First-principles data

With HSE06+D3(BJ), we obtain for a neutral Te-on-S antisite (site 5 of 5) in Mo4S5Te3 (Pm) (24-atom cell, from the pure elements) (remark: doubtful: it includes the strain energy of another functional's geometry) a defect formation enthalpy ΔHf of 0.70 eV.

With r2SCAN, we obtain for a neutral Al antisite on the Ti site (site 5 of 5) in TiAl (P3m1, No. 156) (40-atom cell, Al-rich) a defect formation enthalpy ΔHf of -0.03 eV.

With HSE06, we obtain for a neutral Ti-on-Ge antisite in Ti5Ge2Si (Fmmm) (32-atom cell, from the pure elements) (remark: doubtful: it includes the strain energy of another functional's geometry) a defect formation enthalpy ΔHf of 2.44 eV.

With PET-OMAD-S (machine-learned potential), we obtain for a neutral Se-site vacancy (site 2 of 3) in HfTiSe₃Te (Pm, No. 6) (24-atom cell, from the pure elements) (remark: doubtful: it includes the strain energy of another functional's geometry) a defect formation enthalpy ΔHf of 2.38 eV.

With r2SCAN, we obtain for a neutral La antisite on the Ag site in La₂AgGa₂ (C2/m, No. 12) (30-atom cell, from the pure elements) a defect formation enthalpy ΔHf of 0.91 eV.

Calculations on a neutral Al-site vacancy (site 2 of 5) in Pt₃NiCuAl₇ (Amm2, No. 38) (24-atom cell, from the pure elements) with PBEsol yield a defect formation enthalpy ΔHf of 2.53 eV.

Calculations on a neutral Sr-site vacancy (5-fold site) in Sr₃Ca₂Al₅Sn (P6̄m2, No. 187) (33-atom cell, from the pure elements) with PBEsol yield a defect formation enthalpy ΔHf of 2.32 eV.

With PBEsol, we obtain for a neutral W-on-Ta antisite (site 2 of 3) in Ta3W2Mo3P8 (Pm) (32-atom cell, from the pure elements) a defect formation enthalpy ΔHf of 1.02 eV.

Calculations on a neutral Ca-site vacancy in langasite-type Ca₃Al₃Si₂TaO₁₄ (46-atom cell, from the pure elements) with r2SCAN yield a defect formation enthalpy ΔHf of 11.26 eV.

With PBEsol, we obtain for a neutral Nb-on-Ba antisite in Ba2LaNbO6 (R-3) (30-atom cell, from the pure elements) a defect formation enthalpy ΔHf of 4.24 eV.

With HSE06, we obtain for a neutral H interstitial in LaTa4O12 (Im-3m) (34-atom cell, from the pure elements) (remark: doubtful: it includes the strain energy of another functional's geometry) a defect formation enthalpy ΔHf of 2.41 eV.

Calculations on a neutral Te antisite on the Sn site in SnMoTe₄ (P6̄m2, No. 187) (24-atom cell, from the pure elements) with r2SCAN+rVV10 (remark: doubtful) yield a defect formation enthalpy ΔHf of 0.42 eV.

With LDA, we obtain for a neutral P vacancy in Ti4C2SbP (P-6m2) (32-atom cell, from the pure elements) (remark: doubtful: it includes the strain energy of another functional's geometry) a defect formation enthalpy ΔHf of 3.05 eV.

Calculations on a neutral In-site vacancy in InAl₂BN₄ (P4̄2m, No. 111) (32-atom cell, from the pure elements) with SevenNet-0+D3(BJ) (machine-learned potential) yield a defect formation enthalpy ΔHf of 4.41 eV.

Calculations on a neutral Ni-site vacancy in BaNi₂Si (P6₃/mmc, No. 194) (32-atom cell, from the pure elements) with LAK (remark: doubtful: it includes the strain energy of another functional's geometry) yield a defect formation enthalpy ΔHf of 0.84 eV.

Calculations on a neutral S vacancy (site 4 of 4) in HgZn5S4Se2 (P1) (24-atom cell, from the pure elements) with MACE-MPA-0 (machine-learned potential) yield a defect formation enthalpy ΔHf of 1.97 eV.